Calculated properties

Pb2Hg3ZnS6 [P3m1] was studied in HSE, where its energy of formation equals -0.34 eV/atom.
Cd4SSe2Te [I-4m2] was studied in TPSS (remark: doubtful: it includes the strain energy of another functional's geometry), where its energy of formation equals -0.42 eV/atom.
Within PBEsol+D3(BJ), In4AlPAs4 [Imm2] (remark: doubtful: it includes the strain energy of another functional's geometry) is found to have an energy of formation of -0.18 eV/atom.
Within PET-OMAD-S (machine-learned potential), Cu4P3Se4 [P-1] is found to have an energy of formation of -0.14 eV/atom.
Within LDA, Hf3In5 [Pmmm] (remark: doubtful: it includes the strain energy of another functional's geometry) is found to have an energy of formation of -0.20 eV/atom.
Within GGA-PBEsol, Mn3Co2Pt3Ni4 [P2/m] is found to have an energy of formation of -0.05 eV/atom.
Co2RuAl4 [R3m] was studied in r2SCAN+rVV10, where its energy of formation equals -0.11 eV/atom.
HgVC4N4S4 [I-4] was studied in MACE-MPA-0 (machine-learned potential) (remark: doubtful: it relaxed to a cell whose proportions differ from the given one's by over 8%), where its energy of formation equals -0.02 eV/atom.
Ag2CuIn2 [C2/m] was studied in GGA-PBEsol, where its energy of formation equals 0.04 eV/atom.
When WO3 (P21/c) is measured, the formation enthalpy is -200.84 kcal/mol (298 K, yellow form). Within GGA-PBEsol, WO3 [P-421m] is found to have an energy of formation of -2.21 eV/atom.
Ga2GeN [P63/mmc] was studied in GGA-PBEsol, where its energy of formation equals 0.11 eV/atom.
Within GGA-PBEsol, MgPbZn2Se2S2 [Cm] is found to have an energy of formation of -0.72 eV/atom.